{"formula": "Pt5Sn2", "sg": "P4/mmm", "xc": "M06-SX", "DOS within ~0.2 eV of E_F [states/eV per atom]": 0.123}
{"formula": "Pd3W", "sg": "I4/mmm", "case": "+2% uniaxial strain along [110], other dimensions held", "xc": "hybrid DFT (HSE06)", "DOS within ~0.2 eV of E_F [states/eV per atom]": 0.504, "average band velocity magnitude at E_F [10⁵ m/s]": 5.173, "E(ε) − E(0) [meV atom⁻¹]": 6.870, "uniaxial stress (tension positive) [GPa]": 7.318}
{"formula": "Na3HgF6", "sg": "R3", "case": "at 16 GPa", "xc": "HSE12s", "remark": "doubtful: the average over energy may be far from the value at the Fermi level itself, and can even change the other way", "DOS within ~0.2 eV of E_F [states/eV per atom]": 0.856}
{"formula": "In2S", "sg": "Cmcm", "case": "-3% biaxial strain in the (001) plane", "xc": "r²SCAN+D4+SOC", "DOS within ~0.2 eV of E_F [states/eV per atom]": 0.201, "mean in-plane stress σ_∥ (positive = tensile) [GPa]": -4.973}
{"formula": "Ga2Cu2ZrY", "sg": "P-6m2", "xc": "r²SCAN-L", "DOS within ~0.2 eV of E_F [states/eV per atom]": 0.787}
{"formula": "AlGa3Ba", "sg": "I4mm", "xc": "WC", "DOS within ~0.2 eV of E_F [states/eV per atom]": 0.308}
{"formula": "Al4N2PSb", "sg": "Cm", "xc": "DFT (r2SCAN)", "DOS within ~0.2 eV of E_F [states/eV per atom]": 0.257}
{"formula": "As5P3", "sg": "P3m1", "case": "+3% uniaxial strain along [11-20], other dimensions held", "xc": "HSE06+D3(BJ)", "DOS within ~0.2 eV of E_F [states/eV per atom]": 0.128, "E(ε) − E(0) [meV atom⁻¹]": 8.514, "uniaxial stress (tension positive) [GPa]": 4.103}
{"formula": "AuPd3In2", "sg": "Amm2", "case": "on the lattice of AuAg3In2", "xc": "r²SCAN+SOC", "DOS within ~0.2 eV of E_F [states/eV per atom]": 0.427}
{"formula": "W2B", "sg": "I4/mcm", "xc": "hybrid DFT (HSE06)", "DOS within ~0.2 eV of E_F [states/eV per atom]": 0.424}
{"formula": "GaTi2N", "sg": "R-3m", "case": "+1.5% shear strain between [1-100] and [0001]", "xc": "r²SCAN+rVV10", "DOS within ~0.2 eV of E_F [states/eV per atom]": 0.397, "average band velocity magnitude at E_F [10⁵ m/s]": 3.615, "E(ε) − E(0) [meV atom⁻¹]": 0.957, "shear stress [GPa]": 1.617}
{"formula": "Heusler AlCu2Ti", "case": "+1.5% uniaxial strain along [110]", "xc": "DFT (r2SCAN)", "DOS within ~0.2 eV of E_F [states/eV per atom]": 0.401, "average band velocity magnitude at E_F [10⁵ m/s]": 5.261, "E(ε) − E(0) [meV atom⁻¹]": 1.364, "uniaxial stress (tension positive) [GPa]": 2.495}
{"formula": "In3PtPd2", "sg": "P-3m1", "xc": "hybrid DFT (HSE06)", "DOS within ~0.2 eV of E_F [states/eV per atom]": 0.249}
{"formula": "Zr3SSe3Te2", "sg": "P3m1", "xc": "DFT (r2SCAN)", "DOS within ~0.2 eV of E_F [states/eV per atom]": 0.174}
{"formula": "Al4WTi3", "sg": "C2", "xc": "DFT (PBEsol)", "DOS within ~0.2 eV of E_F [states/eV per atom]": 0.827, "G_VRH [GPa]": 47.34, "Hill-averaged Young's modulus [GPa]": 127.5, "Poisson's ratio (Hill)": 0.346, "polycrystalline P-wave velocity [km s⁻¹]": 5.884, "transverse sound velocity v_t of the polycrystalline aggregate [km s⁻¹]": 2.854}
{"formula": "Sn3Ag2Sr", "sg": "P6/mmm", "xc": "MS-PBEl", "DOS within ~0.2 eV of E_F [states/eV per atom]": 0.401}